Cd2HgZn3Se6 (#8), neutral Hg on the Cd site (site 1 of 2), cell size N_atoms = 36 by DFT (PBEsol) -> theoretical largest E_g near the Fermi energy 0.364 eV, theoretical energy gap between occupied and unoccupied states 0.364 eV
YAlGeO5 (#55), Al-site Si, site fraction 1/4 by r2SCAN+D3(BJ) -> total magnetic moment per cell 0.944 Bohr magnetons, largest local magnetic moment (spin contribution) 0.077 Bohr magnetons